Simulation summary

* monoclinic HfO2 (P21/c), Ca on Hf's site next to W on Hf's site, charge -1, spin 1/2, about C1 symmetry, nucleus: O with 1 W at 1.91 Å, 1 Hf at 2.03 Å and 1 Ca at 2.22 Å, 1.91 Å from the atom with the most spin: DD-PBE0 on HSE06 geometries isotropic ¹⁷O hyperfine coupling a 1.85 MHz, axial ¹⁷O hyperfine coupling b (A∥ = a + 2b) -4.49 MHz, net spin on the atom (in its Voronoi cell) 0.026 electrons
* HZO (HfZrO4) (Pc), W_Hf–O_i pair, polar orthorhombic phase, Hf and Zr in alternate (001) planes, charge -1, spin 1/2, about C1 symmetry, nucleus: O with 1 W at 2.10 Å, 2 Zr at 2.22 to 2.38 Å and 1 Hf at 2.31 Å, 2.1 Å from the atom with the most spin: PBEsol on HSE06 geometries isotropic ¹⁷O hyperfine coupling a 1.52 MHz, axial ¹⁷O hyperfine coupling b (A∥ = a + 2b) -4.78 MHz, net spin on the atom (in its Voronoi cell) 0.047 electrons
* cubic yttrium oxide, Ca_Y–N_O pair, charge +2, spin 1, on the Y site with 6 O at a mean 2.28 Å, about C1 symmetry, nucleus: O with 1 N at 1.26 Å, 1 Ca at 2.39 Å and 2 Y at 2.62 to 2.63 Å, 1.26 Å from the atom with the most spin: HSE06 isotropic ¹⁷O hyperfine coupling a -24.2 MHz, axial ¹⁷O hyperfine coupling b (A∥ = a + 2b) 24.5 MHz, quadrupole coupling eQVzz/h of ¹⁷O -7.93 MHz, field-gradient asymmetry η 0.07, net spin on the atom (in its Voronoi cell) 0.539 electrons, net s spin on the atom (in its PAW sphere) 0.008 electrons
* beta-gallium oxide (C2/m), Mg_Ga–Si_Ga pair, charge +1, spin 1/2, on the Ga site with 4 O at a mean 1.84 Å and the Ga site with 6 O at a mean 2.00 Å, about C1 symmetry, nucleus: O with 2 Ga at 1.92 to 2.09 Å and 1 Mg at 2.14 Å, with the most spin: PBEsol on HSE06 geometries isotropic ¹⁷O hyperfine coupling a -21.2 MHz, axial ¹⁷O hyperfine coupling b (A∥ = a + 2b) -77.0 MHz, quadrupole coupling eQVzz/h of ¹⁷O -6.49 MHz, net spin on the atom (in its Voronoi cell) 0.531 electrons